Simulation summary

Sr3SbBr3 (Pmma)
functional: r²SCAN
formation energy: -2.01 eV/atom

Be3ZnTe4 (P3m1), point defect H_i
functional: the study of a defect (r2SCAN, against HSE06's band edges)
defect's formation energy in mid-gap, under the growth that favours it: 1.31 eV